Computed values

TaSbO5 [C2/c]; r2SCAN+rVV10; average volume per atom 12.1 Å^3/atom
LiInO2 [I41/amd]; HSE06+D3; heat of formation -1.88 eV per atom
EuDyCuS3 [Pnma], (001) surface; r2SCAN+rVV10; surface energy γ 0.96 J/m^2
CuVF6 [P-1]; Boltzmann equation in r2SCAN; off-diagonal fraction κOD/κL at 300 K (BTE, r2SCAN) 9.24 %; average phonon broadening relative to mode frequency at 300 K from the BTE with the r2SCAN functional 3.43 %
BaLu2O4 [Pnma]; perturbation theory (r2SCAN); ε∞ used in AMSET 4.1
Ag2HgSiTe4 [I-4], (101) surface; r2SCAN+rVV10; surface energy γ 0.34 J/m^2
Sc2GeTe4 [C2/m]; r2SCAN+rVV10; total magnetic moment per atom 0.00 μB per atom
BiVO4 [Pbcn]; r2SCAN+rVV10; total magnetic moment per atom 0.00 μB per atom